Computed values

compound  case  theory  work function [eV]
WNbS4  isolated sheet  GGA-PBE  5.90